Calculated properties

Calculations on Cr on Al's site in luzonite Ga3AlAs4 (space group P-43m) (an ordered alloy) with DD-RSH-CAM yield a shortest Cr–As bond length, q = +1 of 2.47 Å, an off-center distance of the Cr dopant, charge state +1 of 0.02 Å, a shortest Cr–As bond length, q = 0 of 2.48 Å, an off-center distance of the Cr dopant, charge state 0 of 0.14 Å, a shortest Cr–As bond length, q = -1 of 2.52 Å and an off-center distance of the Cr dopant, charge state -1 of 0.00 Å.